DFT results

Task: estimate the DFT (PBEsol) result for VAu7 (Fm-3m).
Answer: formation energy 0.1 eV per atom

Experiment gives TaN (hexagonal) a formation enthalpy of -251 kJ/mol, or -1.3 eV/atom (298 K).
Task: estimate the MACE-MPA-0 (machine-learned potential) result for hexagonal TaN (P6_3mc) (remark: doubtful: it relaxed to a cell whose proportions differ from the given one's by over 8%).
Answer: formation energy -0.8 eV per atom

Q: What does PBE+D3 give for trigonal GaInN2 (P3m1) (remark: doubtful: it includes the strain energy of another functional's geometry)?
A: The formation energy is -0.3 eV per atom.

Q: What does DFT (PBEsol) give for hexagonal Fe3SSe2 (P6_3/mmc) (remark: doubtful: it includes the strain energy of another functional's geometry)?
A: The formation energy is -0.1 eV per atom.

Task: estimate the DFT-LDA result for monoclinic In3As2Sb (Cm) (remark: doubtful: it includes the strain energy of another functional's geometry).
Answer: formation energy -0.1 eV per atom

Experimentally, In2O3 (C-M2O3 type, Ia-3) has a formation enthalpy of -926 kJ/mol (298 K).
Q: What does MACE-MPA-0 (machine-learned potential) give for orthorhombic In2O3 (Pnma)?
A: The formation energy is -1.5 eV per atom.

Task: estimate the PBEsol+D3(BJ) result for GeC (P-6m2).
Answer: formation energy 1.4 eV per atom

Task: estimate the RPBE result for orthorhombic MgCaB8 (Pmn2_1) (remark: doubtful: it includes the strain energy of another functional's geometry).
Answer: formation energy -0.2 eV per atom